First-principles data

Formula, Space group, System, Theory, Remark, Result
wurtzite ZnO, P63mc, Ga on Zn's site next to Sn on Zn's site, r2SCAN, -, binding energy (positive if they attract) (Ga_Zn(+1) + Sn_Zn(+2) → Ga_Zn–Sn_Zn(+3)) -0.82 eV
BaNiO2, Cmcm, Ni vacancy, r2SCAN with HSE06 band edges, further charges may be stable, zero phonon line (electron capture at charge -1) 2.21 eV; relaxation energy (electron capture at charge -1) 0.43 eV; mean phonon energy (electron capture at charge -1) 43 meV; lower bound on the Huang Rhys factor (electron capture at charge -1) 10.0; classical barrier to nonradiative capture (electron capture at charge -1) 1.82 eV; emission peak if radiative (electron capture at charge -1) 1.78 eV
monoclinic zirconia, P21/c, silicon substitutional on zirconium (Si_Zr), r2SCAN, -, transition level above valence band (+1/0) 0.15 eV; transition level above valence band (0/-1) 3.94 eV
MnCoGe, P3m1, Ga as a dilute alloying solute, r2SCAN, it replaces Ge; with a chemical potential of 0.0 eV for the replaced atom, heat of solution from its element -0.09 eV
tetragonal perovskite barium titanate, -, "fluorine substitutional on oxygen (F_O), on the 1b lattice site at 0.5, 0.5, 0.04", HSE06, "further charges may be stable; By its imaginary polar vibration the perfect crystal would distort at 0 K, and these numbers are for the undistorted form", emission width at 300 K (hole capture at charge 0) 0.60 eV
tin monosulfide(021) slab, Cmcm, terminated by S over Sn, r2SCAN+rVV10, -, tensile surface stress averaged over directions 0.1 N/m
Ti2Ir2BiAs, Pm, "Si on As's site, site 1a at 0.99 0 0.51", r2SCAN with HSE06 band edges, -, transition level above valence band (0/-1) 0.01 eV; transition level below conduction band (0/-1) 1.23 eV
CaMg2Ag2Sn2(10-11) slab, R-3m, terminated by Sn over Mg, r2SCAN, -, work function 4.28 eV